HSE06+D3 run on Bi3SbSeTe5 in R3m, +3% biaxial strain in the (0001) plane finished: calculated smallest direct gap = 0.574 eV, energy relative to the unstrained cell = 12.98 meV/atom, mean in-plane stress, positive in tension = 2.056 GPa
r2SCAN+rVV10 run on HfZr3S6Se2 in P3m1 finished: hole mass (harmonic mean over directions) = 0.276 m_e, median energy of the optical transitions = 4.165 eV
DFT-HSE06 run on CaPdGa in P21/c, +3% biaxial strain in the (100) plane, other dimensions held finished: calculated band gap = 0.00 eV
DFT (LDA) run on TiSiO4 in Cmmm finished: calculated smallest direct gap = 1.005 eV